Calculated properties

With r²SCAN, we obtain for the [11̄0] asymmetric tilt Σ3 (441)/(225) GB of Si (diamond structure) a shortest Si-Si distance of 2.31 angstrom.